Computed values

Calculations on aqueous-phase B–O bond breaking in the B(OH)F-OSi(OH)3 borosilicate-glass cluster model by anionic HF2⁻ with NH4⁺ (3 further explicit waters, etchant at 1 mol/L, its parts already together, associative path) with ωB97M-V/C-PCM//B3LYP-D4 (remark: this method missed its lab check; no saddle was found, so a constrained structure stands in for it) yield a Gibbs energy of the third transition state relative to the separated reactants (B-O breaks, 25 °C) of 28.1 kJ/mol. With RPBE, we obtain for Sn adatom on θ-TaN(0001) with 1 ML NH at the next N sites (unreacted with the surface) (remark: the same calculation in r2SCAN+rVV10 missed its lab check; an idealized termination) a binding energy against the free atom (positive if bound) of 1.82 eV.